Formula; Symmetry; System; Method; Remark; Result; measured
Y3Co6Ga2; Im-3m; -; DFT-PBE; -; mean atomic volume 15.9 Å3/atom; -
GaBNP; Cm; lattice fixed to that of AlBNP; DFT-PBEsol; -; "mean nearest-neighbor separation 1.785 Å; average distance from the Ga site to its first coordination shell 1.951 Å"; -
GdFe4Al8; I4/mmm; -2.4% biaxial strain in the (001) plane, other dimensions held; DFT-PBEsol; -; "density of states within about 0.4 eV of the Fermi energy 0.585 states/eV per atom; electron spin polarization in an energy window around EF -21.31 %; largest on-site spin moment 6.896 Bohr magnetons; strain-induced change in total energy 17.95 meV/atom; ⟨σ∥⟩ (tension positive) -8.858 GPa"; -
B3NP2; Imm2; +3% biaxial strain in (100), no Poisson relaxation; GFN1-xTB (tight binding); doubtful; conduction-band effective mass 0.74 mₑ; -
delta′-NbN; P63/mmc; -; DFT-PBEsol; -; "crystal density 8.516 g/cm³; mean nearest-neighbor separation 2.193 Å; length of lattice vector a 2.958 Å; unit cell dimension c 5.504 Å; average Nb-site bond length (6 nearest neighbors) 2.193 Å"; "a = 2.968, c = 5.548 Å (hexagonal); NbN (hexagonal): density 8.4 g/cm³"
AlB5N6; P-62m; -1.5% uniaxial strain parallel to [1-100]; rev-vdW-DF2; -; calculated smallest direct gap 3.785 eV; -
KAs4O6I; P6/mmm; -; DFT-r2SCAN; -; calculated smallest direct gap 3.297 eV; -
PdTaNbS6; -; 2D sheet; PW91; -; density of states within about 0.2 eV of the Fermi energy 0.166 states/eV per atom; -
GeSnS2Se2; -; sheet, -1.2% biaxial strain in its plane; PBE+D3(BJ); doubtful: the gap is so narrow that the bands may be inverted; hole effective mass mh* harmonically averaged over directions 0.341 mₑ; -
Sr3Zr2NbO9; P-3m1; +2.25% uniaxial strain along [11-20], other dimensions held; DFT-PBE; doubtful; density of states within about 0.4 eV of the Fermi energy 0.203 states/eV per atom; -
MgN2O6; Pa-3; lattice fixed to that of MnN2O6; DFT-PBEsol; -; calculated band-gap energy 3.81 eV; -
Sr2AlTaO6; P4/mmm; -; DFT-PBE; -; mean atomic volume 12.4 Å3/atom; -